First-principles data

According to Meep, on r2SCAN, Ni3P-type Ta3Ge has a dense-line contrast of the mask of 96.1 % and a reticle-induced offset in best focus between two pitches of 5.6 nm.

According to Meep, on r2SCAN, Ta2Mn3Si (space group P63/mmc, #194) has a dense-line contrast of the mask of 93.6 % and a reticle-induced offset in best focus between two pitches of 7.4 nm.

According to Meep, on r2SCAN, Bi-V has a dense-line contrast of the mask of 92.6 % and a reticle-induced offset in best focus between two pitches of 17.3 nm.

According to Meep, on r2SCAN, Y2Ir3Cu (space group R-3m, #166) has a dense-line contrast of the mask of 94.6 % and a reticle-induced offset in best focus between two pitches of 6.9 nm.

According to Meep, on r2SCAN, WRu3 (space group P-6m2, #187) has a dense-line contrast of the mask of 90.9 % and a reticle-induced offset in best focus between two pitches of 13.9 nm.

At the Meep, on r2SCAN level, PrOs4Si2 (space group Cmmm, #65) shows a dense-line contrast of the mask of 94.0 % and a reticle-induced offset in best focus between two pitches of 6.6 nm.

According to Meep, on r2SCAN, ZnHf4Se8 (space group P3m1, #156) has a dense-line contrast of the mask of 97.7 % and a reticle-induced offset in best focus between two pitches of 5.6 nm.

At the Meep, on r2SCAN+rVV10 level, RuPtIn2 (space group Fm-3m, #225) shows a dense-line contrast of the mask of 93.7 % and a reticle-induced offset in best focus between two pitches of 6.6 nm.

At the Meep, on r2SCAN level, Rh7Ag2In8 (space group I4/mmm) shows a dense-line contrast of the mask of 98.1 % and a reticle-induced offset in best focus between two pitches of 6.0 nm.

According to Meep, on r2SCAN, LaAsO (space group C2/m) has a dense-line contrast of the mask of 98.3 % and a reticle-induced offset in best focus between two pitches of 6.1 nm.

According to Meep, on r2SCAN+rVV10, Nb5AlSb2 (space group I4/mcm, #140) has a dense-line contrast of the mask of 96.8 % and a reticle-induced offset in best focus between two pitches of 5.0 nm.

According to Meep, on r2SCAN, SrAg4In8 (space group I4/mmm, #139) has a dense-line contrast of the mask of 94.9 % and a reticle-induced offset in best focus between two pitches of 19.5 nm.

According to Meep, on r2SCAN, monoclinic Co4Al13 (space group C2/m) has a dense-line contrast of the mask of 91.3 % and a reticle-induced offset in best focus between two pitches of 13.6 nm.

According to Meep, on r2SCAN, Hf4IrPt3Sn4 (space group P-43m) has a dense-line contrast of the mask of 93.8 % and a reticle-induced offset in best focus between two pitches of 6.7 nm.

At the Meep, on r2SCAN level, Al4B9 (space group R-3m, #166) shows a dense-line contrast of the mask of 96.5 % and a reticle-induced offset in best focus between two pitches of 5.2 nm.

According to Meep, on r2SCAN, Ir2CoGa (space group Fm-3m, #225) has a dense-line contrast of the mask of 98.0 % and a reticle-induced offset in best focus between two pitches of 5.8 nm.